According to r2SCAN+rVV10 with HSE06 band edges, P63mc CdBr2(0001) [4H polytype] on Pm-3m BaSnO3(100) has a band offset VBM(CdBr₂) − VBM(BaSnO₃) of -1.30 eV and a band offset CBM(CdBr₂) − CBM(BaSnO₃) of -0.000819 eV.